the ZrSSe/ZrS₂ heterobilayer (ZrSSe on top, ordered Se-Zr-S from the bottom) under interlayer sliding from AbC AcB to AbC BaC stacking (site letters run upward, cations lowercase and anions uppercase, layers constrained to equal in-plane lattice constants) was studied in r²SCAN+rVV10 (remark: not checked against measurements), where its interlayer binding energy per area in AbC AcB stacking equals 16.29 meV/Å^2, its energy barrier for layer sliding, leaving AbC AcB stacking equals 13.31 meV per unit cell, its area-normalised sliding barrier from the AbC AcB stacking equals 1.121 meV/Å^2, its energy barrier for layer sliding, leaving AbC BaC stacking equals 11.26 meV per unit cell and its maximum lateral shear stress between the layers, starting from AbC AcB stacking equals 255 MPa.
Within optB86b-vdW, a bilayer of H-MoSeTe (Te-Mo-Se from the bottom) on H-MoSeTe (Se-Mo-Te from the bottom) sliding from AbA BaB to AbA CbC stacking (anion positions in capital letters, lowest atomic plane first) (remark: not checked against measurements; sensitive to the choice of valence shells) is found to have an interlayer E_bind for AbA BaB stacking of 26.23 meV/Å^2, an energy barrier along the sliding pathway from the AbA BaB-stacked structure of 49.70 meV per unit cell, an area-normalised barrier to interlayer sliding from AbA BaB stacking of 4.949 meV/Å^2, an interlayer sliding barrier starting from AbA CbC stacking of 0.81 meV per unit cell and a max. interlayer shear stress (initial stacking AbA BaB) of 894 MPa.
the HfSSe/SnS₂ heterobilayer (HfSSe on top, ordered S-Hf-Se from the bottom) under interlayer sliding from AbC AcB to AbC BaC stacking (site letters run upward, cations lowercase and anions uppercase, layers constrained to equal in-plane lattice constants) was studied in rev-vdW-DF2 (remark: not checked against measurements; sensitive to the choice of valence shells), where its interlayer binding energy per area in AbC BaC stacking equals 17.78 meV/Å^2, its energy barrier for layer sliding, leaving AbC BaC stacking equals 21.41 meV per unit cell, its area-normalised sliding barrier from the AbC BaC stacking equals 1.830 meV/Å^2, its energy barrier for layer sliding, leaving AbC AcB stacking equals 8.46 meV per unit cell and its maximum lateral shear stress between the layers, starting from AbC BaC stacking equals 388 MPa.
a 5-layer stack of WS2 in AbA BaB CbC BcB CbC stacking (sites lettered from the bottom, anions in capitals) was studied in optB86b-vdW (remark: not checked against measurements; this method probably binds layers somewhat too strongly), where its interlayer binding energy Eb per interface equals 25.33 meV/Å^2.
Within optB86b-vdW, a 6-layer stack of BN in Ab Bc Ca Ab Bc Ca stacking (anion positions in capital letters, lowest atomic plane first) (remark: not checked against measurements; this method probably binds layers somewhat too strongly) is found to have an interlayer binding energy Eb per interface of 25.64 meV/Å^2.
Within optB86b-vdW, a bilayer of GaSe-type Ga2SSe (S-Ga-Ga-Se from the bottom) on ZrS2 sliding from AbC AccA to AbC BaaB stacking (sites lettered from the bottom, anions in capitals, strained to a common lattice) (remark: not checked against measurements; sensitive to the choice of valence shells) is found to have an interlayer binding energy (in AbC AccA stacking) of 20.24 meV/Å², a per-cell sliding energy barrier out of AbC AccA stacking of 19.26 meV per unit cell, an area-normalised sliding barrier out of AbC AccA stacking of 1.652 meV/Å^2, a per-cell sliding energy barrier out of AbC BaaB stacking of 8.02 meV per unit cell and a peak sliding shear stress from AbC AccA stacking of 346 MPa.
Within rev-vdW-DF2, a bilayer of α-In₂Se₃-type Ga₂S₃ (fourfold side down) on α-In₂Se₃-type Ga₂S₃ (fourfold side up) sliding from AcBbA BcCaB to AcBbA CaAbC stacking (anion positions in capital letters, lowest atomic plane first) (remark: not checked against measurements; this method probably binds layers somewhat too strongly) is found to have an interlayer adhesion energy of 15.92 meV/Å^2.
Within optB86b-vdW, the AbA BcB AbA BcB AbA BcB polytype of 6-layer MoS₂ (anion positions in capital letters, lowest atomic plane first) (remark: not checked against measurements; this method probably binds layers somewhat too strongly) is found to have an interlayer binding energy Eb per interface of 25.23 meV/Å^2.